DFT results

ScIrBi [F4̄3m], neutral Ir vacancy (V_{Ir}), vs. pure elements, 24 atoms/cell; PBEsol; formation energy 0.8 eV
PdCuBr₆ [C2/m]; r2SCAN+D3(BJ); calculated band gap 0.0 eV
Sb2Se2Te [R-3m]; HSE06+D3(BJ); calculated widest gap near the Fermi level 0.529 eV; calculated gap between filled and empty levels 0.529 eV
Hf2Zr3TiN6 [C2/m], Ta substituting for Hf, 1 in 6; r²SCAN; lattice constant a 5.509 Å; lattice constant b 9.549 Å; lattice constant c 5.538 Å; mean distance from the doped site to its 6 nearest neighbours 2.217 Å; change in volume per atom -0.625 %
TiSn₃S₆Se₂ [P3m1], neutral Se vacancy (V_{Se}) (site 1 of 2), vs. pure elements, 36 atoms/cell; MACE-MPA-0+D3(BJ) (machine-learned potential); formation energy 1.4 eV
U2RhC2 [I4/mmm], (001) surface, 12.3 Å film; mBEEF; magnetic moment 0.6 μB per atom
Rh₂PdSn [I4/mmm], (100)-oriented surface, film thickness 6.1 Å; r²SCAN; surface energy 1.7 J/m²
HfNb₂MoC₄ [C2/m], (010)-oriented surface, film thickness 7.9 Å; r2SCAN+SOC; work function 3.7 eV